Calculated properties

| crystal | case | method | remark | O 1s binding energy shift in the initial-state approximation, relative to the O mean in the pristine film [eV] | initial-state ΔBE(O 1s) vs. the same atom without the defect [eV] |
|---|---|---|---|---|---|
| amorphous In-Ga mixed oxide with a molar In-to-Ga ratio of 3:1 | O atom (bonded to 2 In and 2 Ga; 2.92 Å from the defect) at an O vacancy (charge 0; the missing O was bonded to 3 In; nearest metals In at 1.6 Å, In at 2.2 Å, In at 2.6 Å, In at 2.8 Å and Ga at 3.0 Å) | DFT (r2SCAN) | not checked against measurements; a learned potential made the glass; with the core hole its sign may differ | 0.58 | 0.05 |
| amorphous InGaZnO_x (In/Ga/Zn molar ratio 2/3/1) | O atom (neighbours Ga at 1.83 Å (which has 4 O), Ga at 1.87 Å (4 O), In at 2.20 Å (6 O); 3.54 Å from the defect) at interstitial H (charge -1; as H on metal; nearest metals Zn at 1.6 Å, Zn at 1.8 Å, In at 2.6 Å, Ga at 3.1 Å and Ga at 3.4 Å) | DFT (r2SCAN) | not checked against measurements; a learned potential made the glass; usually not the lowest form at this charge; includes a lasting rearrangement of the glass; without the cell's charged background, about 0.2 eV higher per unit of positive charge; with the core hole its sign may differ | 0.22 | -0.55 |
| amorphous In-Zn mixed oxide with a molar In-to-Zn ratio of 5:1 | O atom (bonded to 3 In and 1 Zn; 3.25 Å from the defect) at interstitial H (charge -1; as H on metal; nearest metals Zn at 1.7 Å, In at 2.2 Å, In at 2.4 Å, Zn at 3.1 Å and In at 3.1 Å) | DFT (r2SCAN) | not checked against measurements; a learned potential made the glass; usually not the lowest form at this charge; includes a lasting rearrangement of the glass; without the cell's charged background, about 0.2 eV higher per unit of positive charge; with the core hole its sign may differ | 0.15 | -0.12 |
| amorphous In-Zn oxide (In:Zn = 1:5) | O atom (bonded to 1 In and 2 Zn; to 1 In and 3 Zn without the defect; 1.50 Å from the defect) at an O vacancy holding two H (charge +2; as one H on metal and a hydroxyl; the missing O was bonded to 4 Zn; nearest metals Zn at 1.7 Å, Zn at 2.0 Å, Zn at 2.2 Å, Zn at 2.6 Å and In at 3.1 Å) | DFT (r2SCAN) | not checked against measurements; a learned potential made the glass; includes a lasting rearrangement of the glass; without the cell's charged background, about 0.2 eV higher per unit of positive charge; with the core hole its sign may differ | -0.07 | -0.04 |
| Ga2O3 (amorphous) | O atom (bonded to 3 Ga; 4.00 Å from the defect) at an O vacancy (charge +2; the missing O was bonded to 3 Ga; nearest metals Ga at 1.7 Å, Ga at 2.1 Å, Ga at 2.8 Å, Ga at 3.1 Å and Ga at 3.6 Å) | DFT (r2SCAN) | not checked against measurements; a learned potential made the glass; includes a lasting rearrangement of the glass; without the cell's charged background, about 0.2 eV higher per unit of positive charge; with the core hole its sign may differ | 0.09 | -0.04 |
| amorphous In-Ga mixed oxide with a molar In-to-Ga ratio of 2:1 | O atom (neighbours In at 2.16 Å (which has 5 O), In at 2.18 Å (4 O), In at 2.27 Å (5 O), In at 2.30 Å (6 O); 2.48 Å from the defect) at an O vacancy holding one H (charge +1; as H on metal; the missing O was bonded to 2 In and 1 Ga; nearest metals In at 1.9 Å, Ga at 2.0 Å, In at 2.5 Å, In at 3.4 Å and In at 3.4 Å) | DFT (r2SCAN) | not checked against measurements; a learned potential made the glass; without the cell's charged background, about 0.2 eV higher per unit of positive charge; with the core hole its sign may differ | 0.47 | 0.52 |
| amorphous InGaZnO_x (In/Ga/Zn molar ratio 4/1/1) | O atom (bonded to 1 In, 1 Ga and 1 Zn; 3.87 Å from the defect) at interstitial H (charge -1; as a hydroxyl; nearest metals In at 2.4 Å, Ga at 2.5 Å, In at 2.5 Å, In at 2.6 Å and Zn at 2.7 Å) | DFT (r2SCAN) | not checked against measurements; a learned potential made the glass; it may ionize in a larger cell; metals trap two of the electrons, and in HSE06 such forms are almost never as stable as charge +1; includes a lasting rearrangement of the glass; without the cell's charged background, about 0.2 eV higher per unit of positive charge; with the core hole its sign may differ | -0.11 | -0.03 |
| amorphous In-Zn oxide (In:Zn = 2:1) | O atom (bonded to 4 In; 3.13 Å from the defect) at an O vacancy holding two H (charge +2; as one H on metal and a hydroxyl; the missing O was bonded to 4 In; nearest metals In at 1.9 Å, In at 2.0 Å, In at 2.4 Å, In at 2.6 Å and In at 3.3 Å) | DFT (r2SCAN) | not checked against measurements; a learned potential made the glass; includes a lasting rearrangement of the glass; without the cell's charged background, about 0.2 eV higher per unit of positive charge; with the core hole its sign may differ | -0.03 | 0.04 |
| amorphous InGaZnO_x (In/Ga/Zn molar ratio 3/1/2) | O atom (bonded to 1 In, 1 Ga and 1 Zn; 2.89 Å from the defect) at an O vacancy holding two H (charge +2; as one H on metal and a hydroxyl; the missing O was bonded to 1 In and 2 Zn; nearest metals Zn at 1.9 Å, Zn at 2.0 Å, In at 2.1 Å, In at 3.3 Å and Ga at 3.4 Å) | DFT (r2SCAN) | not checked against measurements; a learned potential made the glass; without the cell's charged background, about 0.2 eV higher per unit of positive charge; with the core hole its sign may differ | 0.14 | 0.20 |
| amorphous InGaZnO4 (cooled at 3 K/ps) | O atom (bonded to 1 In and 2 Ga; 2.91 Å from the defect) at an O vacancy holding one H (charge +1; as H on metal; the missing O was bonded to 1 In, 1 Ga and 1 Zn; nearest metals Ga at 1.9 Å, Zn at 1.9 Å, In at 2.2 Å, Ga at 3.5 Å and Ga at 3.5 Å) | DFT (r2SCAN) | not checked against measurements; a learned potential made the glass; without the cell's charged background, about 0.2 eV higher per unit of positive charge; with the core hole its sign may differ | 0.60 | 0.14 |
| amorphous Ga-Zn mixed oxide with a molar Ga-to-Zn ratio of 1:2 | O atom (bonded to 4 Zn; 3.85 Å from the defect) at an O vacancy (charge 0; the missing O was bonded to 2 Ga and 2 Zn; nearest metals Ga at 1.5 Å, Zn at 1.5 Å, Ga at 1.9 Å, Zn at 2.9 Å and Ga at 3.5 Å) | DFT (r2SCAN) | not checked against measurements; a learned potential made the glass; with the core hole its sign may differ | 0.07 | 0.01 |
| amorphous Ga-Zn mixed oxide with a molar Ga-to-Zn ratio of 2:1 | O atom (bonded to 2 Ga and 1 Zn; 3.12 Å from the defect) at an O vacancy with one H 2.8 Å away (charge -1; as H on metal; the missing O was bonded to 2 Ga and 1 Zn; the metals nearest to the vacant site are Ga at 1.5 Å, Ga at 1.5 Å, Zn at 2.6 Å, Ga at 3.5 Å and Zn at 3.5 Å) | DFT (r2SCAN) | not checked against measurements; a learned potential made the glass; metals trap two of the electrons; without the cell's charged background, about 0.2 eV higher per unit of positive charge; with the core hole its sign may differ | 0.27 | 0.16 |